When the copper interstitial neighboring a substitutional aluminum impurity at the hafnium site in monoclinic HfO2 (No. 14) (charge +3, spin 1/2, about C1 symmetry, nucleus: Hf with 7 O at 2.01 to 2.31 Å, 2.14 Å from the atom with the most spin) is calculated with PBEsol on HSE06 geometries, the atomic spin population (Voronoi partitioning) is -0.009 electrons.